First-principles data

Q: What does HSEsol give for a 2D form of SnZnTe$_{2}$ (two layers, parallel, Te over Zn) (remark: doubtful)?
A: The conduction band minimum below the vacuum level is 5.42 eV.

Q: What does PBE+D4 give for a 2D form of ordered In$_{0.5}$Ga$_{0.5}$Te (two layers, parallel, Te over a hollow) (remark: doubtful)?
A: The conduction band minimum below the vacuum level is 3.98 eV.

Task: estimate the DFT (PBE) result for a sheet of WSTe (two layers, parallel, S over W) (remark: doubtful).
Answer: conduction band minimum below the vacuum level 2.99 eV

Q: What does RPBE give for a sheet of WS2 (two layers, parallel, S over S)?
A: The conduction band minimum below the vacuum level is 3.68 eV.

Q: What does HSE06@PBE give for a 2D form of BiSbSTe$_{2}$ (remark: doubtful)?
A: The conduction band minimum below the vacuum level is 4.07 eV.

Task: estimate the vdW-DF-cx result for a 2D form of MnBi$_{2}$Te$_{4}$ (two layers, turned 180°, Te over Te).
Answer: conduction band minimum below the vacuum level 3.89 eV

Q: What does MS2 give for a sheet of MoS2 (two layers, parallel, S over a hollow) (remark: doubtful)?
A: The conduction band minimum below the vacuum level is 4.26 eV.

Task: estimate the HSE06@PBE result for a 2D form of WSe$_{2}$.
Answer: conduction band minimum below the vacuum level 3.10 eV

Q: What does PW91 give for a 2D form of WSeTe (two layers, parallel, Te over Se) (remark: doubtful)?
A: The conduction band minimum below the vacuum level is 4.39 eV.

Q: What does DFT-LDA give for a 2D form of MoTe$_{2}$ (two layers, turned 180°, Te over Mo)?
A: The conduction band minimum below the vacuum level is 4.12 eV.

Q: What does DFT-LDA give for a 2D form of SnS$_{2}$ (two layers, turned 180°, S over S)?
A: The conduction band minimum below the vacuum level is 5.65 eV.

Q: What does vdW-DF-cx give for a sheet of Bi2Se2Te (two layers, parallel, Se over Te)?
A: The conduction band minimum below the vacuum level is 4.90 eV.

Q: What does PBE+D3(BJ) give for a 2D form of PtSSe (two layers, turned 180°, Se over Se) (remark: doubtful)?
A: The conduction band minimum below the vacuum level is 5.15 eV.

Task: estimate the PBE+D3(BJ) result for a 2D form of BiSbSeTe$_{2}$ (remark: doubtful).
Answer: conduction band minimum below the vacuum level 4.68 eV

Q: What does DFT (r2SCAN) give for a 2D form of HfSTe (two layers, turned 180°, S over Hf)?
A: The conduction band minimum below the vacuum level is 5.29 eV.

Q: What does DFT (r2SCAN) give for a 2D form of PtSe$_{2}$?
A: The conduction band minimum below the vacuum level is 4.40 eV.